First-principles data

BaWFeP2(1 0 0) (I-4m2) (3.8 Å thick film) was studied in PBEsol+SOC, where its total magnetic moment per atom equals 0.41 μB per atom.

A sheet of Sb4Se3Te3 (Cm) (2 layers) was studied in rev-vdW-DF2 (remark: doubtful), where its conduction band minimum below the vacuum level equals 4.98 eV.

Within DSH, Ga replacing Mg (Ga_Mg) (site 3 of 3) in ordered MgS0.25Te0.75 (Pmn2_1) (1/16 substitution) is found to have a computed largest gap near EF of 1.814 eV, a computed highest occupied to lowest unoccupied eigenvalue gap of 1.075 eV, a net spin magnetic moment per cell of 1 Bohr magnetons and a maximum site-projected spin moment of 0.251 Bohr magnetons.

Within r²SCAN, Y6CSe5 (C2/m) is found to have a cell volume per atom of 22.8 Å3/atom.